First-principles data

Task: estimate the r2SCAN result for ScRu2GaC (Cmcm).
Answer: reflectance (450 nm) 49 %, reflectance (550 nm) 54 %, reflectance (633 nm) 52 % and reflectance (650 nm) 52 %

Q: What does r²SCAN+rVV10 give for monoclinic Ba1 Cs1 Se4 Ta1 (P2<sub>1</sub>/m)?
A: The nearest neighbours (Ta–Se) is 2.38 Å, the nearest neighbours (Ba–Se) is 3.30 Å and the nearest neighbours (Cs–Se) is 3.64 Å.

Q: What does r2SCAN give for monoclinic Ca2 P4 Ru1 (P2<sub>1</sub>/c)?
A: The electron mass (at 11° from a) is 0.19 m_e, the electron mass (at 11° from the normal to the ab plane) is 0.50 m_e and the electron mass (along b) is 1.3 m_e.

Q: What does r²SCAN+U+rVV10 give for low-temperature CrI<sub>3</sub>?
A: The shear modulus is 11.2 GPa, the Young's modulus is 27.6 GPa, the Poisson ratio is 0.24, the density is 5.23 g/cm³, the hydrostatic bulk modulus is 16.1 GPa and the universal anisotropy index is 1.8.
As measured, CrI3 (hexagonal) has a density of 5.32 g/cm³.